First-principles data

Within r²SCAN-L, a neutral Au vacancy in Pd2AuIn (P4/mmm) (32-atom cell) is found to have an average DOS within approximately ±0.4 eV of the Fermi level of 0.255 states/eV per atom.
Tellurium-site antimony in Cu2HfRb2Te4 (C222, no. 21) (1 out of 16) was studied in PET-OMat-S (machine-learned potential), where its substitution energy E_sub equals 1.5 eV.
Within HSE06, iridium-site ruthenium in Al6IrSi2 (P31m, no. 157) (1 out of 6) (remark: doubtful) is found to have an average DOS within approximately ±0.4 eV of the Fermi level of 0.201 states/eV per atom.
A neutral vacancy on the phosphorus sublattice in chalcopyrite cadmium silicon phosphide (periodic cell with 40 atoms) was studied in HSE06, where its theoretical largest energy gap near the Fermi level equals 0.899 eV and its theoretical E_gap (HOMO-LUMO) equals 0.000 eV. Experimentally, undoped CdSiP2 (chalcopyrite, I-42d) has a band gap of 2.2 eV (0 K).
Y substituting for Pd in Pd2In3 (P-3m1) (5.56% Y) was studied in r²SCAN, where its unit-cell parameter a equals 4.608 Å, its cell length c equals 5.581 Å, its mean distance between the dopant and its 11 nearest neighbours equals 3.039 Å and its per-atom volume change ΔV/V_0 equals 2.844 %.
Within r²SCAN+SOC, indium-site mercury in AlInScY (P4mm, no. 99) (1 out of 8) (remark: doubtful: it includes the strain energy of another functional's geometry) is found to have a substitution energy E_sub of -0.1 eV.
LiLuSeS (P1) was studied in HSE06, where its ρ equals 5.835 g/cc, its average nearest-neighbor distance equals 2.695 Å, its unit-cell parameter a equals 6.706 Å, its length of lattice vector b equals 6.762 Å, its cell length c equals 6.768 Å and its average bond length from S to its 6 closest atoms equals 2.721 Å.
Within PBEsol, In substituting for Ag in SrScAg2 (P4/mmm) (1 in 16) is found to have a substitution energy E_sub of -0.5 eV.